DFT results

Calculations on Pb₃Ta₂Nb₂O₁₃ (lead tantalum niobium oxide) (space group Cm) with r²SCAN yield a computed E_g (direct) of 3.49 eV. Calculations on RbCoS₂ (rubidium cobalt sulfide) (space group R3̄m) with r²SCAN+rVV10 yield a volume per atom of 19.1 Å3/atom.